Simulation summary

Crystal & Space group & Case & Method & Remark & Result \\
\hline
interstitial Ni in amorphous In$_{2}$O$_{3}$ & - & in the +2 charge state, mean over the most stable site of each cell & r²SCAN & this method missed its lab check; a learned potential made the glass; charge or spin leaves the guest in some cells; an electronic state is unsure & nearest-neighbor distance of Ni 1.91 angstrom \\
cubic GaAs & F$\bar{4}$3m, no. 216 & Ni_Ga at the As core of the perfect 60° dislocation, Burgers vector 1/2⟨110⟩, line along ⟨110⟩, glide plane (111), core structure: glide set, with a 5/7 ring and a single period, one defect per 16.0 Å of line & r²SCAN & an electronic state is unsure & shortest interatomic distance from Ni in the bulk crystal (charge state -1) 2.35 angstrom; q_Löwdin(Ni), bulk, defect charge -1 0.81 e; Hirshfeld μ(Ni), bulk site, charge state -1 1.25 μB \\